Calculated properties

Mg2NCl in R-3m, no. 166 by DFT-HSE06 → calculated band gap 3.6 eV
Ho3Mg8 in R-3m, no. 166 by r²SCAN+rVV10 → volume 24 Å³ per atom
Ca2Pd2Sn(11-1) surface in C2/c, no. 15 by DFT-r2SCAN → surface energy 0.9 J/m²
Li3MgZn(151) surface in Cmcm, no. 63 by DFT-r2SCAN → work function 3.6 eV
InAlO3 in P63/mmc, no. 194 by DFT-HSE06 → highest vibration at Γ, without the longitudinal shift, in HSE06 790 cm⁻¹, scattering efficiency of the strongest Raman line above 50 cm⁻¹ in HSE06 35.4 10⁻⁹ per cm and steradian, scattering efficiency of all the Raman lines above 50 cm⁻¹, longitudinal ones aside, in HSE06 58.8 10⁻⁹ per cm and steradian, share of the strongest Raman line in the spectrum's area, in HSE06 60 %, frequency of the strongest Raman line in HSE06 681 cm⁻¹
Pd4Au3 in R-3m, no. 166 by r²SCAN, with independent particles → film's extinction coefficient k at 365 nm 2.55, film's refractive index n at 365 nm 1.49
TiVB4 in P6/mmm, (11-24) surface by DFT-r2SCAN → work function 4.5 eV
ZnHfN2(320) surface in Pna21, no. 33 by DFT-r2SCAN (remark: may be polar) → surface energy 2.0 J/m²
MnAl2Si in P63/mmc, (20-21) surface by DFT-r2SCAN → surface energy 1.5 J/m²
Sr2Ir2Ge in C2/c, no. 15 by DFT-r2SCAN → volume 23 Å³ per atom
Hg4O3F2 in C2/c, no. 15 by DFT-r2SCAN → net magnetic moment 0.0 μB per atom
clausthalite (PbSe) by r²SCAN+rVV10 → net magnetic moment 0.0 μB per atom